Calculated properties

## cubic Cu (space group Fm$\bar{3}$m), Cu vacancy at the energy maximum along the 1/6[11$\bar{2}$] slip on (111)
RPBE on r²SCAN geometries results
remark: not checked against measurements
segregation energy at the site closest to the fault plane (negative = bound): -0.052 eV

## In-Ga-Zn oxide (amorphous, 1:1:4 metal atomic ratio), Zn atom (bonded to 4 O; 3.63 Å from the defect) at interstitial H (charge -1; as a hydroxyl; nearest metals Zn at 2.5 Å, Zn at 2.5 Å, Zn at 2.5 Å, Zn at 2.6 Å and Zn at 3.1 Å)
HSE06 on r²SCAN geometries results
remark: such values missed their lab check; a learned potential made the glass; metals trap two of the electrons, and in HSE06 such forms are almost never as stable as charge +1
nuclear quadrupole coupling constant C_Q of ⁶⁷Zn: -16.8 MHz

## amorphous In-Ga-Zn oxide (In:Ga:Zn = 4:2:3), O atom (bonded to 1 In, 1 Ga and 1 Zn; 3.17 Å from the defect) at interstitial H (charge -1; as a hydroxyl; nearest metals Ga at 2.3 Å, Zn at 2.5 Å, Zn at 2.5 Å, Zn at 2.5 Å and Ga at 2.6 Å)
r²SCAN results
remark: such values missed their lab check; a learned potential made the glass; it may ionize in a larger cell; metals trap two of the electrons, and in HSE06 such forms are almost never as stable as charge +1
nuclear quadrupole coupling constant C_Q of ¹⁷O: 5.62 MHz
electric field gradient asymmetry parameter: 0.43

## Pt (space group Fm-3m), in shear on (111) along [1-10], other stresses relaxed
r²SCAN results
remark: a lower, probably false magnetic state was set aside
interatomic distance of the Pt-Pt neighbours stretched most by the load at 0% strain in shear: 2.786 Å
interatomic distance of the Pt-Pt neighbours stretched most by the load at 1.4% strain in shear: 2.804 Å
interatomic distance of the Pt-Pt neighbours stretched most by the load at 2.4% strain in shear: 2.820 Å
interatomic distance of the Pt-Pt neighbours stretched most by the load at 3% strain in shear: 2.830 Å
interatomic distance of the Pt-Pt neighbours stretched most by the load at 3.5% strain in shear: 2.839 Å
interatomic distance of the Pt-Pt neighbours stretched most by the load at 4.4% strain in shear: 2.858 Å

## SiCl$_{3}$ adsorbed on the (111) facet of NiSi$_{2}$ with Si as the terminating layer
rev-vdW-DF2 results
q$_{Bader}$(ads): -0.26 e
ΔΦ (after minus before adsorption) at one adsorbate per 1.15 nm²: 0.30 eV
ω$_{max}$ of the adsorbate (harmonic): 535 cm^-1

## dissociation of MoO$_{2}$Cl(NH$_{2}$)⁻ into MoO$_{2}$(NH$_{2}$) and Cl⁻ in the gas phase
ωB97M-V//ωB97X-D3(BJ) results
remark: not checked against measurements; a structure keeps a stray imaginary mode
dissociation energy D_0: 2.59 eV

## disordered RuO$_{2}$ on Ru(0001) with an OH density of 3.8 nm⁻² (ruthenium native-oxide model), tetrakis(dimethylamido)hafnium adsorbed on a full inhibitor layer of acetic acid (bound by AcOH + OH* → C2H3O2* + H2O; 3.8 per nm²), 1.57 nm² supercell
r²SCAN+rVV10 results
remark: one patch of a glass that a learned potential made
d$_{min}$(Hf_molecule–O_inhibitor): 2.13 Å
precursor Hf height above the top non-hydrogen atom of the undisturbed layer: 0.1 Å
net QTAIM (Bader) charge of the adsorbed species: 0.81 e

## alpha-phase Al$_{2}$O$_{3}$ with a clean exposed (0001) plane, ordered monolayer of the carboxylic acid C11H5F17O2 (R-COOH → RCOO* + H*, R = 1H,1H,2H,2H-perfluorodecyl, H* on a surface anion), surface density 3.41 molecules per nm², 2 in each cell
rev-vdW-DF2 results
remark: this kind of calculation missed its lab check; includes a rearrangement of the surface
coating thickness t (highest atom of the surface before coating to highest atom of the monolayer, H ignored): 14.7 Å

## Ru(0001) (clean surface), surface Ru atom (bonded to 9 Ru, and to Mo of the adsorbate; level with the adsorbate-free surface's top heavy atom) beside reacted MoOCl4 (split into ClMoO (on Ru) and 3 × Cl (on Ru)), at a coverage of 0.99/nm²
r²SCAN on r²SCAN+rVV10 geometries results
remark: other products may be lower
ground-state partial charge on Ru from Bader analysis: -0.16 e
Bader charge of Ru with the core hole (hole charge included): -0.45 e

## the aqueous cleavage of the P-O bond of PO(OH)2-OSi(OH)3 (a cluster model of phosphosilicate glass) by water, 3 further explicit waters, in pure water, associative path
r²SCAN-D4/SMD//B3LYP-D4 results
remark: this method missed its lab check; the change with temperature is unreliable
per-bond log10 TST rate (rate in s⁻¹) in water alone at T = 80 °C: -7.0
per-bond log10 TST rate (rate in s⁻¹) in water alone at T = 160 °C: -3.5

## homogeneous gas reaction in which SiCl$_{4}$ and SiH(CH$_{3}$)$_{3}$ swap ligands to yield SiHCl$_{3}$ and SiCl(CH$_{3}$)$_{3}$
r²SCAN-D4//ωB97X-D3(BJ) results
remark: not checked against measurements
activation enthalpy ΔH‡ at 298 K for the singlet pathway from isolated reactants: 158.1 kJ/mol

## orthorhombic Al$_{2}$Ti (space group Cmmm), vacancies created by randomly removing Ti atoms, 6.2 defects per 100 lattice sites, i.e. 19% of the Ti sublattice, static lattice, directionally averaged
PBEsol + Kubo-Greenwood results
remark: not checked against measurements
residual (zero-temperature) resistivity: 137 μΩ·cm
residual electrical resistivity normalized by defect concentration: 22 μΩ cm per % of sites

## a-InGaZnO$_{4}$ cooled at a rate of 270 × 10¹² K/s, In atom (neighbours O at 2.06, 2.11, 2.20, 2.20, 2.44 and 2.45 Å; nearest metal Zn at 2.98 Å; 2.29 Å from the defect) at an O vacancy (charge +1; the missing O was bonded to 1 In, 1 Ga and 2 Zn; nearest metals Ga at 1.8 Å, Zn at 2.1 Å, In at 2.3 Å, Zn at 2.7 Å and Ga at 3.5 Å)
LAK on r²SCAN geometries results
remark: not checked against measurements; a learned potential made the glass; it may ionize in a larger cell; the isotropic part lacks core polarization; this form is never the stable one in HSE06
Fermi contact term for ¹¹⁵In: 98.0 MHz
¹¹⁵In HFCC (smallest-magnitude principal component): 91.0 MHz
A$_{mid}$(¹¹⁵In) (hyperfine principal value of intermediate magnitude): 92.0 MHz
¹¹⁵In A-tensor principal value (largest by absolute value): 111 MHz

## non-crystalline Al$_{2}$O$_{3}$ layer over a non-crystalline InGaZn$_{4}$O$_{7}$ underlayer, Al atom (bonded to 4 O at 1.70 to 1.89 Å; 0.7 Å into the amorphous InGaZn4O7 from the interface) in a stack
PBEsol ΔSCF on HSE06 geometries results
remark: atoms' shifts narrowly missed their lab check; one small model of the interface; the frozen core made Al's shifts 12% off in test molecules; includes this model's interface dipole
Al 2p core-level shift with respect to the mean binding energy in the a-Al$_{2}$O$_{3}$ interior: -0.18 eV
initial-state Al 2p CLS (vs. a-Al$_{2}$O$_{3}$ interior average): 0.06 eV
core-hole screening contribution to the Al 2p shift with respect to the average line in the interior of the amorphous Al$_{2}$O$_{3}$: -0.24 eV

## In-Ga-Zn oxide (amorphous, 2:2:1 metal atomic ratio), 14 Zn atoms, quenched, defect-free, sample ID 3
HSE06 on r²SCAN geometries results
remark: such values missed their lab check; a learned potential made the glass
absolute zinc-67 quadrupolar coupling C_Q averaged over all zinc atoms: 25.1 MHz
average absolute ⁶⁷Zn NQCC (C_Q) across the 8 sites bonded to 4 O atoms: 22.7 MHz
average absolute ⁶⁷Zn NQCC (C_Q) across the 3 sites bonded to 5 O atoms: 18.9 MHz

## the gas-phase dissociative ionization e⁻ + AlH2(nBu) → AlH(nBu) + H⁺ + 2 e⁻
ωB97M-V//ωB97X-D3(BJ) results
remark: not checked against measurements
thermodynamic energy threshold E$_{thr}$ at 0 K: 17.14 eV

## rutile TiO2 with 4 Zr for Ti in 8 formula units, one quasi-random cell, stress-free, space group P1, the ideal rutile cell's axes a ≤ b
GGA-PBEsol results
remark: not checked against measurements
cell parameter a: 4.729 Å
length of lattice vector b: 4.731 Å
lattice parameter c: 3.100 Å
V$_{cell}$/Z: 34.68 Å³
largest cell-angle deviation Δθ$_{max}$ from 90°: 0.6 °

## SiH$_{3}$SiH* → SiH$_{3}$* + SiH* reaction on silicon-terminated PtSi(011) (axes b < a < c)
harmonic transition-state theory on optB88-vdW//rev-vdW-DF2 results
remark: the same calculation in rev-vdW-DF2 missed its lab check on barriers
log10 k$_{fwd}$ (s⁻¹) at 200 °C: 7.7
log10 k$_{fwd}$ (s⁻¹) at 300 °C: 8.5
log10 k$_{fwd}$ (s⁻¹) at 400 °C: 9.2
300 °C reverse rate constant per site at unit coverages, log10(k/s⁻¹): 4.7

## amorphous In-Ga-Zn oxide (In:Ga:Zn = 3:1:1), O atom (bonded to 2 In and 2 Ga; 3.76 Å from the defect) at an O vacancy holding one H (charge +1; as H on metal; the missing O was bonded to 1 In and 3 Zn; nearest metals In at 2.0 Å, Zn at 2.1 Å, Zn at 2.2 Å, Zn at 2.7 Å and Zn at 3.2 Å)
r²SCAN results
remark: such values missed their lab check; a learned potential made the glass
nuclear quadrupole coupling constant C_Q of ¹⁷O: 3.65 MHz
electric field gradient asymmetry parameter: 0.23

## (2,4-dimethylpentadienyl)(ethylcyclopentadienyl)ruthenium adsorbed on bare Co(0001), coverage 0.68 per nm², intact
rev-vdW-DF2 results
remark: partly dissociated, with a bond stretched by over 18%; at best metastable, as a reacted form is lower in r2SCAN+rVV10
shortest adsorbate–surface Ru–Co distance: 2.43 Å

## a shorted capacitor of wurtzite GaN (0001) between Ni(111) electrodes, 8 cation planes thick, fcc Ni strained to fit the film, abrupt single-domain model
HSE06 band edges on the r²SCAN+rVV10 line-up results
remark: this method missed its lab check; in GaN, electron barriers came out too high and hole barriers too low
electron barrier height for polarization directed away from the interface: 1.24 eV
n-type Schottky barrier with polarisation pointing towards the interface: 1.78 eV
E$_{F}$ − E$_{V}$ at the interface that the polarisation points away from: 1.99 eV
hole barrier height for polarization directed toward the interface: 1.45 eV

## the aqueous equilibrium [WF6(OH)]⁻ + HF ⇌ [WF7]⁻ + H2O
LC-ωPBE-D3(BJ)/SMD//B3LYP-D4 with no outer waters results
remark: not checked against measurements, and ωB97M-V/SMD's mean absolute error on binding constants is 8.1 log units
log10 equilibrium constant (25 °C): 2.7

## Al-substituted rutile TiO$_{2}$ (8-f.u. supercell, 2 Al_Ti, 1 oxygen vacancy), most energetically favorable configuration examined, (001) film with -1% biaxial misfit strain, symmetry Cm
r²SCAN+rVV10 results
remark: not checked against measurements
mean Al–X distance (X = bonded atom): 1.867 Å
shortest bond distance involving aluminum: 1.781 Å
CN_eff(Al): 5.5
maximum displacement d$_{max}$ of Al from its ideal site: 0.28 Å
mean Ti–X distance (X = bonded atom): 1.923 Å
shortest bond distance involving titanium: 1.754 Å

## Ti2AlC (space group P63/mmc), Cu migration by the vacancy mechanism, on Al's site, paired with a vacancy of Al
RPBE on r²SCAN geometries results
remark: not checked against measurements; activation energies built on it missed their lab check
in-plane migration barrier, (001) plane: 0.86 eV
maximum saddle-point energy of the dopant-moving jumps, with the lowest dopant–vacancy pair as zero: 0.36 eV

## isolated neutral Co–Tl diatomic system, lowest electronic state obtained, classical binary collision, repulsive part of the potential only, energy in the centre-of-mass frame
scalar-relativistic MP2 results
remark: not checked against measurements; less sure, as one determinant describes the pair poorly; far from CCSD(T), as second order isn't enough
momentum-transfer cross section at 100 eV: 4.71 Å²
momentum-transfer cross section at 300 eV: 2.97 Å²

## the aqueous reaction CH3C(O)OOH + SiH(GeH3)3 → CH3COOH + SiH(GeH3)2(OGeH3), undissociated molecules at 1 mol/L in pure water, no explicit solvent
LC-ωPBE-D3(BJ)/SMD//B3LYP-D4 results
remark: checked against only a few measurements
G(products) − G(reactants) at 25 °C: -406.1 kJ/mol

## isolated system of two neutral bismuth atoms, lowest state found, referenced to the free atoms
scalar-relativistic ωB97M-V results
remark: not checked against measurements; lacks spin-orbit coupling, which matters here
energy relative to the separated atoms at R = 1.2 Å: 194.1 eV
energy relative to the separated atoms at R = 1.3 Å: 126.8 eV
energy relative to the separated atoms at R = 1.4 Å: 83.54 eV
energy relative to the separated atoms at R = 1.5 Å: 55.17 eV
energy relative to the separated atoms at R = 1.6 Å: 36.28 eV
energy relative to the separated atoms at R = 1.8 Å: 14.79 eV

## gas-phase ion-pair formation e⁻ + Rh(EtCp)(CO) → Rh(EtCp)⁻ + CO⁺ + e⁻
ωB97M-V//ωB97X-D3(BJ) results
remark: not checked against measurements; a ground state's spin is unsure
thermodynamic energy threshold E$_{thr}$ at 0 K: 15.48 eV

## Cd-alloyed SrTiO$_{3}$ perovskite with 1 Cd on the Sr sublattice per 4 formula units, stress-free, space group Amm2, pseudocubic axes a ≤ b ≤ c
DFT-LDA results
remark: not checked against measurements
cell parameter a: 3.813 Å
length of lattice vector b: 3.830 Å
lattice parameter c: 3.845 Å
V$_{cell}$/Z: 56.15 Å³
mean interoctahedral B–X–B bond angle: 160.8 °

## freestanding (001)-oriented ZrO$_{2}$ thin film 8 cation layers thick, cut from the ferroelectric orthorhombic Pca2_1 phase, polarized along c, with F⁻ adsorbates on the positive surface and fluorine substituted for oxygen on the negative, each at a coverage of 1 per 27 Å²
r²SCAN+rVV10 results
remark: not checked against measurements
expansion (+) or contraction (−) of the 1–2 cation layer spacing relative to bulk (numbering starts at the face the polarization points toward): -5.3 %
expansion (+) or contraction (−) of the 2–3 cation layer spacing relative to bulk (numbering starts at the face the polarization points toward): -0.9 %
expansion (+) or contraction (−) of the 3–4 cation layer spacing relative to bulk (numbering starts at the face the polarization points toward): -0.5 %
expansion (+) or contraction (−) of the 4–5 cation layer spacing relative to bulk (numbering starts at the face the polarization points toward): -0.2 %
expansion (+) or contraction (−) of the 5–6 cation layer spacing relative to bulk (numbering starts at the face the polarization points toward): -0.2 %
expansion (+) or contraction (−) of the 6–7 cation layer spacing relative to bulk (numbering starts at the face the polarization points toward): 0.5 %

## p-OSG (SiCOH) with 2 CH3 per 3 Si (cell composition Si$_{27}$C$_{18}$O$_{45}$H$_{54}$), one CO2 molecule
transition-state theory on r²SCAN on r²SCAN+rVV10 geometries results
remark: not checked against measurements; the glass is a bond-switching model; uncertain by an order of magnitude or more; a real film may be far more permeable; in some cells the gas only turns or shifts at the saddle, or the top is approximate, as no saddle converged, or a lower path may be missing, or one of the path's saddles is unconfirmed, so the barrier may be too low
median log10 gas permeability over 5 cells (mol·m⁻¹·s⁻¹·Pa⁻¹, dilute limit, 200 °C): -13.7
median log10 gas permeability over 5 cells (mol·m⁻¹·s⁻¹·Pa⁻¹, dilute limit, 400 °C): -13.6

## In-Ga-Zn oxide (amorphous, 3:2:1 metal atomic ratio), In atom (bonded to 4 O; to 5 O without the defect; 2.63 Å from the defect) at an O vacancy (charge 0; the missing O was bonded to 2 In, 1 Ga and 1 Zn; nearest metals Zn at 1.7 Å, Ga at 1.7 Å, In at 2.6 Å, In at 3.0 Å and In at 3.7 Å)
HSE06 on r²SCAN geometries results
remark: such values missed their lab check, which had only other elements; a learned potential made the glass
¹¹⁵In C_Q: -409 MHz